{"formula": "zinc-blende Ge0.5Si0.5", "case": "substitutional Rh impurity at the Si site", "xc": "r2SCAN meta-GGA", "QTAIM charge of the Rh atom with the defect in the +1 charge state [e]": -0.45, "QTAIM charge of the Rh atom with the defect in the 0 charge state [e]": -0.51, "QTAIM charge of the Rh atom with the defect in the -1 charge state [e]": -0.55}
{"formula": "hexagonal La2O3", "sg": "P-3m1", "case": "Rh on La's site", "xc": "r2SCAN meta-GGA", "remark": "this charge state isn't settled", "QTAIM charge of the Rh atom with the defect in the +6 charge state [e]": 1.95}